Simulation summary

We ran ωB97M-V//r²SCAN+rVV10 on bis(cyclopentadienyl)ruthenium adsorbed on β-Si3N4(0001) with 6.0 OH and 6.0 NH per nm² (1.50 nm² cell) (remark: not checked against measurements; the slab has a lower form) and found that its molecular adsorption energy (negative if bound) is -0.76 eV. When the reaction [C4H7O]* + Ru(EtCp)2 → EtCp* + [C4H7O]Ru(EtCp)* (Ru(EtCp)2 = bis(ethylcyclopentadienyl)ruthenium) at a full inhibitor layer of butanal (bound by butanal → C4H7O* + ½ H2; 5.9 per nm²) on clean (110) facet of Mo (1.54 nm² cell) is calculated with rev-vdW-DF2//r²SCAN+rVV10 (remark: not checked against measurements; from a constrained structure, not a true saddle), the transition-state energy (relative to the separated reactants) is 8.20 eV and the activation barrier (from the adsorbed state) is 8.73 eV. We ran RPBE-D3//r²SCAN+rVV10 on OH adsorbed on fluorinated bixbyite In2O3(111), with 3.4 bridging F per nm² (coverage 0.56 per nm², intact) (remark: not checked against measurements) and found that its adsorption energy (negative if bound) is -1.11 eV. We ran ωB97M-V//ωB97X-D3(BJ) on the gas-phase dissociation RuO3⁺ → RuO2 + O⁺ (remark: not checked against measurements; unsure, as CCSD(T) disagrees; the double hybrid and the other functionals disagree) and found that its dissociation energy at 0 K is 6.54 eV. We ran LAK on r²SCAN geometries on an O atom (bonded to 2 In and 2 Zn at 2.01 to 2.16 Å) in reduced-density amorphous InGaZnO4 (ρ = 5.53 g cm⁻³) (defect-free, quenched sample 1) (remark: such values missed their lab check; a learned potential made the glass) and found that its quadrupole coupling C_Q of ¹⁷O is -3.63 MHz. When gaseous AlMe2(CH2SiMe3) (name: dimethyl(trimethylsilylmethyl)aluminium) is calculated with r²SCAN-D4//ωB97X-D3(BJ), the adiabatic ionization energy is 7.91 eV. When shear displacement of 1/2[1-10] across the (111) slip plane in zinc monosulfide (space group F-43m, no. 216) (in the shuffle set, under 3% tensile strain along the plane's normal, counting the work against that constant stress) is calculated with r2SCAN meta-GGA (remark: not checked against measurements), the unstable stacking fault energy (relaxed only along the normal) is 960 mJ/m², the fraction of the slip at the energy's maximum (relaxed only along the normal) is 0.5 and the greatest restoring stress (relaxed only along the normal) is 8.37 GPa. When polar orthorhombic (space group No. 29) Hf0.5Zr0.5O2 co-substituted with Al (12.5% of cation sites) and Si (6.25% of cation sites) plus compensating O-site vacancies (3.12% of O sites) (stress-free, one quasi-random Hf13Zr13Al4Si2O62 cell, single domain, axis 1 the long one and 3 along the polarization as counted from fluorite) is calculated with r2SCAN meta-GGA (remark: not checked against measurements; the polar phase is strongly distorted; functionals disagree widely), the piezoelectric constant d33,f of a clamped film (along c) is -3.69 pm/V. When substitutional Ti on the In sublattice at an anti-phase boundary on (110) in indium monoarsenide (space group F-43m, no. 216) (after sliding sideways from the ideal structure, charge +1) is calculated with HSE06 on r²SCAN geometries (remark: not checked against measurements; the reference site may not be converged), the segregation energy (on the site nearest the fault plane, negative if bound) is 0.581 eV and the segregation energy (on the lowest site near the fault, negative if bound) is 0.034 eV. When Mn diffusion along the Σ11 (113)[1-10] symmetric tilt grain boundary in fcc Cu is calculated with RPBE (remark: the same calculation in r2SCAN missed its lab check), the activation energy including any defect formation (along [1-10]) is 1.16 eV, the activation energy including any defect formation (along [33-2]) is 1.57 eV, the activation energy in the easiest direction minus the bulk's is -0.48 eV and the activation energy in the easiest direction minus the bulk's, plus the segregation energy is -0.55 eV. When an O vacancy with added Cl near the interface of amorphous HfO2 on amorphous In2O3 (1.0 Å into the amorphous HfO2 from interface 1) is calculated with r2SCAN meta-GGA (remark: one site in one model; a lower structure may be missing; not checked against measurements), the binding energy (positive if bound) relative to a free Cl atom (Fermi level at mid-gap of amorphous In2O3) is 2.26 eV and the binding energy (positive if bound) relative to a free Cl atom (Fermi level at the CBM of amorphous In2O3) is 2.82 eV. When one Sr atom on free-standing graphene with a trivacancy is calculated with r²SCAN+rVV10 (remark: this method missed its lab check; the saddle is unconfirmed), the energy relative to the free atom (at the transition state for passing through) is -1.87 eV, the energy relative to bulk Sr (at the transition state for passing through) is 0.11 eV and the energy relative to an adatom on the pristine sheet (at the transition state for passing through) is -0.62 eV. We ran optB88-vdW//r²SCAN+rVV10 on the reaction [C4H10O3P]* + MoOCl4 → Cl* + [C4H10O3P]MoOCl3* at a full inhibitor layer of butylphosphonic acid (bound by BuPO3H2 → PC4H10O3* + ½ H2; 5.4 per nm²), less one molecule per cell, on bare W(110) (1.48 nm² cell) (remark: not checked against measurements; the reference layer relaxed to a lower form) and found that its reaction energy (from the separated reactants to the adsorbed products) is -2.04 eV. We ran HSE06 hybrid DFT on an O vacancy in a stack of amorphous HfO2 and amorphous SiO2 between TiN(001) electrodes with 1.7 more O per nm² (4.5 Å from the electrode's outer plane at interface 1 (with the amorphous HfO2), in the amorphous HfO2, at a site bonded to 3 Hf, 8.6×10¹³ per cm²) (remark: one site in one model; only metastable here; not checked against measurements) and found that its formation energy at the electrode's Fermi level (against O2 molecules) is 6.61 eV, its scavenging energy to move this site's O into the electrode (negative if favourable) (between the electrode's inner atoms) is 8.24 eV, its scavenging energy to move this site's O into the electrode (negative if favourable) (in a vacancy of N that the electrode already has) is 2.63 eV and its energy to move this site's O to the nearer interface (negative if favourable) is 2.10 eV. When the sigma-3 asymmetric tilt grain boundary (110)/(114) with tilt axis [1-10] in fcc Al is calculated with r²SCAN + Landauer transport (remark: this method missed its lab check), the specific resistance is 0.251 fΩ m², the mean electron reflection probability (incident from the (110) grain) is 24.1 %, the mean electron reflection probability (incident from the (114) grain) is 28.1 % and the Landauer conductance per area is 1.039 ×10¹⁵ S/m². When the aqueous oxidation of the Si-Si bond of SiH2(OH)-SiH2PH2 (a cluster model of phosphorus-doped silicon) by HO2⁻ (3 further explicit waters, etchant at 1 mol/L, multistep oxidation) is calculated with DLPNO-CCSD(T)/CBS//B3LYP-D4 plus ωB97M-V/SMD solvation (remark: this method missed its lab check; the change with temperature is unreliable), the log10 of the Eyring rate per bond in s⁻¹ (80 °C, 1 mol/L of etchant) is 7.2.